Computed values

Within HISS, Pd$_\text{Zr}$ in monoclinic ZrO$_2$ (μ$_{tot}$(q = 0) = 0 μB, μ$_{tot}$(q = -1) = 1 μB) (remark: from an extrapolated curve; such barriers missed their lab check, and real ones can be far lower) is found to have a classical electron trapping barrier from configuration-coordinate potential energy curves, defect charge 0 before capture of 0.94 eV.

Within r²SCAN, the (V$_\text{O}$ + C$_\text{O}$) complex in α-quartz SiO$_2$ in P3$_2$21 (μ$_{tot}$(q = +2) = 0 μB, μ$_{tot}$(q = +1) = 1 μB) (remark: an unsure charge correction; such barriers missed their lab check, and real ones can be far lower) is found to have a classical thermal barrier for hole capture from the 1D configuration-coordinate model, starting charge state +1 of 0.14 eV and a Marcus barrier height for hole trapping at the defect with charge +1 of 0.15 eV.